Simulation summary

Task: estimate the harmonic transition-state theory on r²SCAN+rVV10//rev-vdW-DF2 result for CH3CH(CH3)OH(ads) → CH3C(CH3)OH(ads) + H(ads) on Ru(0001) with 1.3 nm⁻² of preadsorbed 2,3-dimethylbutadiene (1.59 nm² cell, dmbd: 2,3-dimethylbutadiene) (remark: the same calculation in rev-vdW-DF2 missed its lab check on clean surfaces' barriers; any barrier to entering the layer is left out; may be too fast, as any rise to the separated fragments isn't counted).
Answer: log10 of the reactive sticking coefficient at 300 °C, neglecting site blocking by the layer -1.7